{"compound": "Co3Ni(1 1 1) slab", "space_group": "Pm-3m", "system": "10.0 Å slab", "method": "rev-vdW-DF2", "remark": "doubtful: it includes the strain energy of another functional's geometry", "γ_surf [J m⁻²]": 2.46}
{"compound": "Y2ZrIr3", "space_group": "P63/mmc", "system": "(10-10) surface, 9.8 Å film", "method": "PET-OMat-S (machine-learned potential)", "γ_surf [J m⁻²]": 1.56}
{"compound": "Ga2AlP2Sb", "space_group": "Imm2", "system": "(100) surface, 8.0 Å film", "method": "hybrid DFT (HSE06)", "γ_surf [J m⁻²]": 0.67}
{"compound": "BiCu3Sn2(10-10) slab", "space_group": "P63/mmc", "system": "3.6 Å slab", "method": "hybrid DFT (HSE06)", "remark": "doubtful: it includes the strain energy of another functional's geometry", "γ_surf [J m⁻²]": 0.48}
{"compound": "CuRhSi2Zr(1 0 0) slab", "space_group": "I-4m2", "system": "7.5 Å slab", "method": "DFT (PBEsol)", "γ_surf [J m⁻²]": 2.32}
{"compound": "Mg2Se4TeZn3(11-20) slab", "space_group": "R3m", "system": "4.1 Å slab", "method": "DFT (r2SCAN)", "γ_surf [J m⁻²]": 0.30}
{"compound": "CuSc3(0 1 0) slab", "space_group": "Pnma", "system": "4.3 Å slab", "method": "vdW-DF-cx", "remark": "doubtful: it includes the strain energy of another functional's geometry", "γ_surf [J m⁻²]": 1.86}
{"compound": "CuGePSe(11-20) slab", "space_group": "R3m", "system": "13.4 Å slab", "method": "DFT-LDA", "remark": "doubtful: it includes the strain energy of another functional's geometry", "γ_surf [J m⁻²]": 0.70}